DFT results

Within HSE, BCCoLa(100) surface [P4/nmm] (9.3 Å film) (remark: doubtful) is found to have a workfunction of 2.86 eV.